DFT results

interfacial N dangling bond backed by three Ga, with F added, in Si<sub>3</sub>N<sub>4</sub> on the polar faces of GaN, 1.1 Å into the GaN from interface 2, the N face, (000-1), of GaN against Si3N4
functional: HSE06
remark: one site in one model; the passivant doesn't stay bonded at the defect; the defect moves or rebonds away from this site; its depth differs with its charge; this method missed its lab check
isotropic N-14 hyperfine coupling of the atom with the most spin (charge state -1): 35.0 MHz

clean Pt(111) single-crystal surface, ordered monolayer of the phosphonic acid C12H11O3P (R-PO(OH)2 → RPO3H* + ½ H2, R = biphenyl-4-yl), 5 molecules per nm², 2 per cell
functional: BEEF-vdW on rev-vdW-DF2 geometries
remark: not checked against measurements; includes a rearrangement of the surface
reaction energy per molecule (from the uncoated surface and the gas, negative if favourable): -0.48 eV

silicon, Se<sub>Si</sub>–Sb<sub>Si</sub> complex, charge 0, spin 1/2, about C3v symmetry, nucleus: Si with 4 Si at 2.35 to 2.36 Å, 3.86 Å from the atom with the most spin, mean of 3 alike
functional: HSE06
remark: probably depends on the cell's size
net spin on the atom (in its Voronoi cell): 0.011 electrons
net s spin on the atom (in its PAW sphere): 0.002 electrons
net p spin on the atom (in its PAW sphere): 0.001 electrons

uncovered (110) face of molybdenum, band of the antisymmetric C-H stretch of CH3 bonded to Al (2 modes per cell) at the reacting site after the step AlMe2(OiPr) → AlMe(OiPr)* + Me*, 1.1 nm² cell
functional: r2SCAN+rVV10
remark: such values missed their lab check in r2SCAN+rVV10; the product may have lower forms
harmonic wavenumber of the band's lowest mode: 3083 cm-1
harmonic wavenumber of the band's highest mode: 3090 cm-1

Ir(111), with a quarter layer of O in fcc hollows (2×2), C atom (in C4CrO4; bonded to O and Cr; one of 3 alike) of reacted Cr(CO)6 (split into C4CrO4 (on Ir), CO2 (with O from the slab, with no bond to the surface) and CO (on Ir)), coverage 0.98 per nm²
functional: PBEsol ΔSCF on r2SCAN+rVV10 geometries
remark: its lab check passed, but had no case like this; other products may be lower
core-level C 1s binding energy (from the Fermi level, calibrated to one measured line): 285.70 eV

an O vacancy with added S near the interface of orthorhombic Hf0.5Zr0.5O2(100) on amorphous SiO2, 0.3 Å into the orthorhombic Hf0.5Zr0.5O2 from interface 1
functional: HISS
remark: one site in one model; a metastable level in HSE06; includes a wider rearrangement of the stack; the same calculation in HSE06 missed its lab check
transition level above valence band of orthorhombic Hf0.5Zr0.5O2 (+3/+2): 1.91 eV

V_O + H near the interface of a-Al<sub>2</sub>O<sub>3</sub> on a-SiO<sub>2</sub>, 1.2 Å into the amorphous Al2O3 from interface 2
functional: HISS
remark: one site in one model; not checked against measurements
binding energy (positive if bound) relative to a free H atom (charge +1 before and after): 4.17 eV
binding energy (positive if bound) relative to a free H atom (charge 0 before and after): 1.41 eV
binding energy (positive if bound) relative to a free H atom (charge -1 before and after): 3.29 eV
binding energy (positive if bound) relative to a free H atom (Fermi level at the CBM of amorphous Al2O3): 3.02 eV

titanium monosilicide in Pnma, Al in solid solution, rich limits set by the pure elements or spontaneous vacancies, ignoring other compounds
functional: r²SCAN
remark: not checked against measurements
equilibrium activation energy of diffusion as an interstitial, from its most stable site (Ti-rich): 7.28 eV
equilibrium activation energy of diffusion as an interstitial, from its most stable site (Si-rich): 5.67 eV

bilayer of HfSSe (S-Hf-Se from the bottom) on SnS<sub>2</sub> in AbC AcB stacking, sites lettered from the bottom, anions in capitals, strained to a common lattice
functional: r2SCAN+rVV10
remark: not checked against measurements
interlayer spacing between the facing atomic planes: 3.116 Å
electrostatic potential step (vacuum above minus below): -4.1 mV
interlayer shear mode of rigid layers: 13.5 cm-1
interlayer breathing mode of rigid layers: 30.0 cm-1
electron transfer from the lower layer to the upper: -1.43 ×10¹² cm⁻²

gas-phase protolysis MgCp2 + N2H4 → Mg(NH2NH)Cp + CpH
functional: transition-state theory with Eckart tunneling on PBE0-D3(BJ)//ωB97X-D3(BJ)
remark: the same calculation in ωB97M-V missed its lab check on rates
log10 of the rate constant in cm³ molecule⁻¹ s⁻¹ (100 °C, high-pressure limit): -22.6
log10 of the rate constant in cm³ molecule⁻¹ s⁻¹ (200 °C, high-pressure limit): -20.7
log10 of the rate constant in cm³ molecule⁻¹ s⁻¹ (300 °C, high-pressure limit): -19.4
log10 of the rate constant in cm³ molecule⁻¹ s⁻¹ (400 °C, high-pressure limit): -18.4

Ge(110)-H surface, reaction GeCl4(g) + H* → GeCl3* + HCl(g) (exchange with a surface group; the two bonds swap partners) at a surface Ge atom, 1.36 nm² cell
functional: transition-state theory on rev-vdW-DF2//r2SCAN+rVV10
remark: not checked against measurements
log10 of the rate of crossing the barrier in s⁻¹ (from the gas at 1 Torr, per free site, 300 °C): -11.2
log10 of the rate of crossing the barrier in s⁻¹ (from the gas at 1 Torr, per free site, 400 °C): -9.1
log10 of the rate of crossing the barrier in s⁻¹ (from the gas at 1 Torr, per free site, 500 °C): -7.5
log10 of the rate constant of crossing the barrier in s⁻¹ (from the adsorbed state, 300 °C): -2.3
log10 of the rate constant of crossing the barrier in s⁻¹ (from the adsorbed state, 400 °C): 0.1
log10 of the rate constant of crossing the barrier in s⁻¹ (from the adsorbed state, 500 °C): 1.9

gas-phase dissociation Zr(OMe)3(OSiMe3)⁺ → Zr(OMe)3 + OSiMe3⁺ (rearranged)
functional: ωB97M-V//ωB97X-D3(BJ)
remark: not checked against measurements
dissociation energy at 0 K: 2.85 eV

amorphous-phase ZnSnO<sub>3</sub>, reaction Sn-O + NH3 → Sn-NH2 + H-O of one molecule with one Sn-O bond, lowest found in a search over such bonds
functional: PBE0-D3(BJ) on r2SCAN+rVV10 geometries
remark: the same calculation in r2SCAN+rVV10 missed its lab check on reaction energies; a learned potential made the glass; the search is unsure in glasses with a metal; may be too high, as the bonds picked for it gave no value; the attacked bond doesn't fully break; includes a lasting rearrangement of the glass
reaction energy (from the free gas and the empty glass, negative if favourable): 0.37 eV

zinc-blende InP in F-43m, Pt on In's site, charge +1, spin 1, about Cs symmetry, nucleus: P with 1 Pt at 2.35 Å and 3 In at 2.59 to 2.63 Å, 2.35 Å from the atom with the most spin, mean of 2 alike
functional: HSE06
remark: the ground state is unsure
net spin on the atom (in its Voronoi cell): 0.210 electrons
net s spin on the atom (in its PAW sphere): 0.009 electrons
net p spin on the atom (in its PAW sphere): 0.098 electrons
net d spin on the atom (in its PAW sphere): 0.005 electrons

C in Fd-3m, Mg on C's site next to Sn on C's site, charge +1, spin 1/2, about Cs symmetry, nucleus: C with 4 C at 1.52 to 1.55 Å, 2.37 Å from the atom with the most spin, mean of 4 alike
functional: HSE06
isotropic ¹³C hyperfine coupling a: 7.72 MHz
axial ¹³C hyperfine coupling b (A∥ = a + 2b): 2.48 MHz
net spin on the atom (in its Voronoi cell): 0.016 electrons
net s spin on the atom (in its PAW sphere): 0.001 electrons
net p spin on the atom (in its PAW sphere): 0.012 electrons

amorphous Ga-Zn mixed oxide with a molar Ga-to-Zn ratio of 2:1, O atom (neighbours Ga at 1.84 Å (which has 4 O), Ga at 1.85 Å (3 O), Zn at 2.04 Å (4 O); 4.84 Å from the defect) at an O vacancy holding one H (charge 0; as H on metal; the missing O was bonded to 2 Ga and 1 Zn; nearest metals Ga at 1.6 Å, Zn at 1.8 Å, Ga at 3.0 Å, Zn at 3.3 Å and Ga at 3.4 Å)
functional: r²SCAN
remark: a learned potential made the glass; this form is never the stable one in HSE06
net s spin on the atom (in its PAW sphere): 0.005 electrons
net p spin on the atom (in its PAW sphere): 0.074 electrons

single Co adatom on Cu(100) with 0.25 ML Pt substituted into the top layer
functional: r2SCAN+rVV10
remark: not checked against measurements; the added element's arrangement is assumed
hopping diffusion barrier in the easiest direction: 0.654 eV
barrier for exchange with a surface atom: 0.987 eV

otherwise clean GaAs(110), reaction AsH3(g) + CH3* → AsH2* + CH4(g) (exchange with a surface group; the molecule's H atom bonds to the surface group's C atom, and the rest of the molecule stays on the surface) at a surface Ga atom, a neighbouring As bears H, 1.35 nm² cell
functional: transition-state theory on RPBE//r2SCAN+rVV10
remark: not checked against measurements
log10 of the rate of crossing the barrier in s⁻¹ (from the gas at 1 Torr, per free site, 400 °C): -6.7
log10 of the rate of crossing the barrier in s⁻¹ (from the gas at 1 Torr, per free site, 550 °C): -5.1
log10 of the rate of crossing the barrier in s⁻¹ (from the gas at 1 Torr, per free site, 700 °C): -4.0

TiO2 in I41/amd, anatase structure, in tension along [001], other stresses relaxed
functional: r²SCAN
remark: past the first instability in r2SCAN
transverse strain (perpendicular to the load and to [100], at 17.5% tensile strain): -5.1 %
transverse strain (perpendicular to the load and to [100], at 20% tensile strain): -5.7 %
transverse strain (perpendicular to the load and to [100], at 22.5% tensile strain): -6.3 %
transverse strain (perpendicular to the load and to [100], at 25% tensile strain): -6.9 %

aminated monoclinic HfO2(001), with 3.8 bridging NH2 and 3.8 bridging OH per nm², surface N atom (bonded to 2 H and Hf, and to F of the adsorbate; 1.1 Å above the adsorbate-free surface's top heavy atom) beside reacted F2 (split into F (on N) and F (on Hf)), coverage 0.95 per nm²
functional: HSE06 ΔSCF on r2SCAN+rVV10 geometries
remark: its lab check passed, but had no case like this; the surface is metastable, as it has a lower form; other products may be lower; less sure, as electrons probably drifted into a level that the hole pulls down
core-level N 1s binding energy (from the vacuum level of the adsorbate-free surface, calibrated to one measured line): 407.21 eV

hydrogen-covered germanium (001) 2×1 surface, reaction BCl3(g) + H* → BCl2* + HCl(g) (exchange with a surface group; the two bonds swap partners) at a surface Sn atom next to Ge, 2.56 nm² cell
functional: HSE06-D3(BJ)//r2SCAN+rVV10
remark: not checked against measurements
adsorption energy before reaction (negative if bound): -0.54 eV
reaction energy (from the separated reactants to the separated products): 0.46 eV
reaction energy (from the separated reactants to the adsorbed products, before desorption): 0.20 eV
desorption energy of the gaseous product: 0.26 eV

β-Si<sub>3</sub>N<sub>4</sub>(0001) substrate with reactive-site densities of 6.0 NH<sub>2</sub>/nm² and 6.0 NH/nm², reaction N-H* + NiCp2 → N-Ni(C5H5)* + CpH (first ligand exchange), 1.50 nm² cell
functional: RPBE//r2SCAN+rVV10
remark: not checked against measurements; a second program differs on some of this step's energies
reaction energy (from the separated reactants to the separated products): 1.02 eV
reaction energy (from the separated reactants to the adsorbed products, before desorption): 1.29 eV
desorption energy of the gaseous product: -0.27 eV

amorphous Ga2O3, Ga atom (bonded to 4 O; to 5 O without the defect; 2.13 Å from the defect) at an O vacancy (charge 0; the missing O was bonded to 3 Ga; nearest metals Ga at 1.7 Å, Ga at 1.7 Å, Ga at 2.1 Å, Ga at 3.1 Å and Ga at 3.2 Å)
functional: HSE06 on r2SCAN geometries
remark: such values missed their lab check; a learned potential made the glass
quadrupole coupling C_Q of ⁷¹Ga: -20.0 MHz

hexagonal lanthanum oxide, N<sub>O</sub>, net spin 0 μB at charge +7 and 1 μB at charge +6, in a metastable form at charge +7
functional: HISS
remark: it has rearranged away from the named sites; a lower electronic state was found; one charge is never the lowest (negative U); an unsure charge correction; such values missed their lab check
emission width at 0 K (electron capture at charge +7): 0.53 eV

rs-AlN with 4.17 cation% Fe, stress-free, one quasi-random Al46Fe2N48 cell
functional: r2SCAN+rVV10
mean Bader charge of Al: 2.54 e
mean Bader charge of Fe: 1.31 e
mean Bader charge of N: -2.49 e

Si dangling bond (backed by two O and one Si) with added S near the interface of SiO2 on Si(001) (model 2), 0.9 Å into the amorphous SiO2 from interface 1
functional: r²SCAN
remark: one site in one model; a nearby site is lower; a lower state of another sort isn't counted; the site was built around H, so may be tight; a lower structure may be missing; the passivant also bonds to other atoms; includes a wider rearrangement of the stack; its rebonding leaves an atom further out short of a bond; not checked against measurements
binding energy (positive if bound) relative to a free S atom (charge 0 before and after): 4.06 eV

Mo(NH<sub>3</sub>)I<sub>3</sub> adsorbed on the Mo/N-terminated (001) surface of β-Mo<sub>2</sub>N
functional: RPBE//rev-vdW-DF2
remark: the same calculation in rev-vdW-DF2 missed its lab check; close to its periodic image, so may depend on the cell's size; some starts fell apart, so it may be short-lived
formation energy (against Mo(s), HI(g), NH3(g) and H2(g)): -3.51 eV

an O vacancy with added H near the interface of Al2O3 on Ge(001), 0.4 Å into the amorphous Al2O3 from interface 1, the upper (001) face of Ge against Al2O3
functional: HSE06
remark: one site in one model
net spin moment (charge state +1): 0.00 μB
length of the H atom's shortest bond, to Ge (charge state +1): 1.522 Å
intrinsic atomic orbital (IAO) charge of the H atom (charge state +1): -0.07 e

Cu substituting for Si at the coincidence interface of tetragonal WSi2(110) with Ta-terminated WC-type TaN(0001), one solute atom per 0.71 nm², matched at 4:9 surface cells, rotated by 0.2°, TaN strained by 3.1% and 2.3%
functional: RPBE
remark: not checked against measurements; an idealized interface, with no sites tried inside the TaN
segregation energy from a substitutional site in bulk WSi2 (negative if bound) (most stable site): -0.55 eV

gas-phase ligand exchange SiH2I2 + SiH2I2 → SiHI3 + SiH3I
functional: transition-state theory with Eckart tunneling on ωB97M-V//ωB97X-D3(BJ)
remark: not checked against measurements
log10 of the rate constant in cm³ molecule⁻¹ s⁻¹ (100 °C, high-pressure limit): -39.3
log10 of the rate constant in cm³ molecule⁻¹ s⁻¹ (200 °C, high-pressure limit): -34.2
log10 of the rate constant in cm³ molecule⁻¹ s⁻¹ (300 °C, high-pressure limit): -30.9
log10 of the rate constant in cm³ molecule⁻¹ s⁻¹ (400 °C, high-pressure limit): -28.5

polar orthorhombic (Pca21) Hf<sub>0.75</sub>Zr<sub>0.25</sub>O<sub>2</sub> with Ca on 3.12% of the cation sites and compensating vacancies on 1.56% of the O sites, stress-free, one quasi-random Hf23Zr8CaO63 cell, lowest unconstrained path found for polarization reversal in 32 formula units
functional: r2SCAN+rVV10
volume per cation site (at the transition state): 33.43 Å³
calculated band gap (at the transition state): 4.40 eV

uncovered (111) face of aluminum, C atom (in C2H5; bonded to 2 H and C, and to Al of the surface; one of 2 alike) of the adsorbed product of the step ZnEt* → Zn* + Et* (earlier: ZnEt2 dissociates at its bond to Et), coverage 0.91 per nm²
functional: r2SCAN ΔSCF on r2SCAN+rVV10 geometries
remark: its lab check passed, but had no case like this; the product may have lower forms
core-level C 1s binding energy (from the Fermi level, calibrated to one measured line): 283.23 eV